First-principles data

When the gas-phase reaction Ga(tBu)3 + H2O → Ga(tBu)2(OH) + isobutane is calculated with ωB97M-V//PBE0-D3(BJ) (remark: not checked against measurements), the reaction enthalpy at 298 K is -106.4 kJ/mol, the Gibbs energy of reaction at 298 K and 1 bar is -120 kJ/mol, the Gibbs energy of reaction at 500 K and 1 bar is -129 kJ/mol and the Gibbs energy of reaction at 700 K and 1 bar is -138 kJ/mol.
When the gas-phase reaction HfCl3(OEt) → HfCl3(OH) + C2H4 is calculated with ωB97M(2)//PBE0-D3(BJ) (remark: not checked against measurements), the reaction enthalpy at 298 K is 75.4 kJ/mol.
We ran ωB97M-V//PBE0-D3(BJ) in PySCF on the gas-phase reaction GaH2Me → GaH + CH4 (remark: not checked against measurements) and found that its reaction enthalpy at 298 K is 51.0 kJ/mol.
We ran PW6B95-D3(BJ)//ωB97X-D3(BJ) on the gas-phase silylation Nb((CH3)3CN)(N(CH3)2)3 + SiH4 → Nb((CH3)3CN)(N(CH3)2)2(SiH3) + HN(CH3)2 (remark: not checked against measurements) and found that its reaction enthalpy at 298 K is 68.8 kJ/mol.
When the homogeneous gas-phase protolytic reaction between ZnCl2 and CH3OH producing Zn(CH3O)Cl and HCl is calculated with PBE0-D3(BJ)//ωB97X-D3(BJ), the reaction enthalpy at 298 K is 96.4 kJ/mol.
When the gas-phase reaction Al(CH3CH(CH2)CH3)2(iPr-amd) → Al(CH3CH(CH3)NC(CH3)NCHCH3)(CH3CH(CH2)CH3)2 + CH3 (iPr-amd: N,N'-diisopropylacetamidinate) is calculated with RPBE//PBE0-D3(BJ) (remark: not checked against measurements), the reaction enthalpy at 298 K is 255.8 kJ/mol.
When the gas-phase reaction Al(CH3CH(CH2)CH3)2(N(CH3)2) → Al(CH3CH(CH2)CH2)(CH3CH(CH2)CH3) + HN(CH3)2 is calculated with RPBE//PBE0-D3(BJ) (remark: not checked against measurements), the reaction enthalpy at 298 K is 147.8 kJ/mol.
When the gas-phase reaction CH3CH2CH2CH3 → 2 C2H5 is calculated with rev-vdW-DF2//PBE0-D3(BJ), the reaction enthalpy at 298 K is 355.3 kJ/mol.
We ran PBE0-D3(BJ) on the gas-phase reaction Zr(tBu)4 → ZrH(tBu)3 + Me2C=CH2 (remark: not checked against measurements) and found that its reaction enthalpy at 298 K is 95.9 kJ/mol and its reaction entropy at 298 K and 1 bar is 184 J/(mol K).
When the vapor-phase conversion of SiH(CH3)3 and Al(CH3)3 into Si(CH3)4 and AlH(CH3)2 by exchange of ligands is calculated with PBE0-D3(BJ)//ωB97X-D3(BJ) (remark: not checked against measurements), the reaction enthalpy at 298 K is -2.4 kJ/mol.
When the gas-phase reaction Al(CH3CH(CH3)O)I2 → AlI2 + CH3CH(CH3)O is calculated with ωB97M(2)//PBE0-D3(BJ) (remark: not checked against measurements), the reaction enthalpy at 298 K is 467.6 kJ/mol.
We ran PBE0-D3(BJ)//ωB97X-D3(BJ) on Ti(CH3)Cl3 + SiH4 → Ti(SiH3)(CH3)Cl2 + HCl (silylation, gas phase) (remark: not checked against measurements) and found that its reaction enthalpy at 298 K is 177.1 kJ/mol.
When the gas-phase reaction Bi(NHtBu)3 → Bi(NH2)(NHtBu)2 + Me2C=CH2 is calculated with r2SCAN-D4//PBE0-D3(BJ) (remark: not checked against measurements), the reaction enthalpy at 298 K is 65.5 kJ/mol.
We ran r2SCAN-D4//ωB97X-D3(BJ) on the vapor-phase conversion of Al(CH3)3 and AlI3 into Al(CH3)2I and Al(CH3)I2 by exchange of ligands (remark: not checked against measurements) and found that its reaction enthalpy at 298 K is -30.8 kJ/mol.
When the gas-phase reaction AlH2(CH3O) → AlH3 + HCHO is calculated with ωB97M-V//PBE0-D3(BJ) (remark: this method missed its lab check), the reaction enthalpy at 298 K is 223.4 kJ/mol.
We ran PW6B95-D3(BJ)//ωB97X-D3(BJ) on the gas-phase protolysis SiH2Cl2 + N2H4 → SiHCl2NHNH2 + H2 and found that its reaction enthalpy at 298 K is -63.1 kJ/mol.
When the gas-phase reaction Si(NEtMe)4 → Si(NHMe)(NEtMe)3 + C2H4 is calculated with ωB97M-V//PBE0-D3(BJ) (remark: not checked against measurements), the reaction enthalpy at 298 K is 82.6 kJ/mol, the Gibbs energy of reaction at 298 K and 1 bar is 30 kJ/mol, the Gibbs energy of reaction at 500 K and 1 bar is -6 kJ/mol and the Gibbs energy of reaction at 700 K and 1 bar is -42 kJ/mol.
When the gas-phase abstraction SiH(N(CH3)2)3 + H → Si(N(CH3)2)3 + H2 is calculated with PBE0-D3(BJ)//ωB97X-D3(BJ), the reaction enthalpy at 298 K is -40.6 kJ/mol.
We ran PBE0-D3(BJ) on the gas-phase reaction SiH3(OMe) → SiH2 + MeOH (remark: not checked against measurements) and found that its reaction enthalpy at 298 K is 316.4 kJ/mol and its reaction entropy at 298 K and 1 bar is 149 J/(mol K).
When the gas-phase reaction NH2CH2CH2NH2 → 2 CH2NH2 is calculated with ωB97M(2)//PBE0-D3(BJ) (remark: not checked against measurements), the reaction enthalpy at 298 K is 318.6 kJ/mol.
We ran r2SCAN-D4//ωB97X-D3(BJ) on Al(CH3)2Cl + Si2H6 → Al(SiH3)(CH3)Cl + SiH3CH3 (silylation, gas phase) (remark: not checked against measurements) and found that its reaction enthalpy at 298 K is 6.2 kJ/mol.
When the gas-phase reaction SiCl3(NEt2) → SiCl3(NHEt) + C2H4 is calculated with ωB97M-V//PBE0-D3(BJ) (remark: not checked against measurements), the reaction enthalpy at 298 K is 75.3 kJ/mol, the Gibbs energy of reaction at 298 K and 1 bar is 24 kJ/mol, the Gibbs energy of reaction at 500 K and 1 bar is -12 kJ/mol and the Gibbs energy of reaction at 700 K and 1 bar is -48 kJ/mol.
We ran ωB97M(2)//PBE0-D3(BJ) on the gas-phase reaction TiCp2Me2 + H2O → TiCpMe2(OH) + CpH (remark: not checked against measurements) and found that its reaction enthalpy at 298 K is 27.3 kJ/mol.
We ran CCSD(T)//PBE0-D3(BJ) on the gas-phase reaction Hf(NEtMe)(OMe)3 → HfH(OMe)3 + MeN=CHMe (remark: not checked against measurements) and found that its reaction enthalpy at 298 K is 170.5 kJ/mol.